Simulation summary

* α-tin monoselenide (#62), Mg(Sn) defect, in the growth that favours it most: r²SCAN+rVV10 with HSE06 band edges E_f(q = 0, EF = E_VBM) 0.91 eV
* (100) BaPtSi surface (#198), outermost layer Pt, subsurface Ba: r²SCAN outward displacement of the outermost Pt atoms relative to the slab centre -0.31 Å
* Au2(Se2O5)(SeO3)2 (C2/c), S on O's site, site 8f at 0.1 0.01 0.5, in equilibrium with the phases into which the crystal would decompose: r²SCAN with HSE06 band edges defect formation energy with EF halfway between the VBM and CBM 4.98 eV
* (111) Pd2ZrGa surface (#225), outermost layer a half layer of Ga, subsurface Pd: r²SCAN work function φ 4.74 eV
* cinnabar mercuric telluride, Sb(Te) defect, in the growth that favours it most: r²SCAN+rVV10 with HSE06 band edges E_f(q = +1, EF = E_VBM) 0.43 eV, E_f(q = -1, EF = E_VBM) 0.76 eV
* (001) CaMoO3 surface (#14), outermost layer 2 O, subsurface Ca, from the bulk band edges: r²SCAN+U electron affinity χ 3.53 eV
* hexagonal cadmium telluride, H(i) defect: r²SCAN+rVV10 with HSE06 band edges ε(+1/-1) − Ev 1.07 eV, Ec − ε(+1/-1) 0.54 eV
* (210) cubic antiperovskite Ca3BiN surface, outermost layer a half layer of CaBi, subsurface Ca2N: r²SCAN outward displacement of the outermost Ca atoms relative to the slab centre -0.25 Å, outward displacement of the outermost Bi atoms relative to the slab centre -0.10 Å
* Mg2HgCdS4 (#121), Hg(Cd) defect: r²SCAN with HSE06 band edges ε(+2/0) − Ev 0.25 eV, Ec − ε(+2/0) 2.33 eV
* ErRh2Si2 (I4/mmm), (101) surface, ending in half a plane of Er over Rh: r²SCAN γ_surf 2.14 J m-2
* LiGaSi2O6 clinopyroxene (#15), N(O) defect, site 8f at 0.11 0.42 0.14: r²SCAN with HSE06 band edges (remark: The perfect crystal gains by a distortion that a defect or a carrier set off in another calculation, so it is probably unstable at 0 K, and these numbers are for the undistorted form) ε(+1/0) − Ev 1.06 eV, Ec − ε(+1/0) 5.46 eV, ε(0/-1) − Ev 2.71 eV, Ec − ε(0/-1) 3.81 eV
* BaSr2AlO4F (I4/mcm), K on Ba's site: r²SCAN with HSE06 band edges (remark: further charges may be stable) number of unpaired electrons per defect of charge 0 1, number of unpaired electrons per defect of charge -1 0.00